Calculated properties

r²SCAN with semicore states predicts that an In atom (bonded to 5 O at 2.06 to 2.26 Å) in low-density a-InGaZnO4 model with ρ = 4.75 g·cm⁻³ (defect-free, quenched sample 6) (remark: such values missed their lab check, which had only other elements; a learned potential made the glass) has a nuclear quadrupole interaction constant C_Q(¹¹⁵In) of 362 MHz.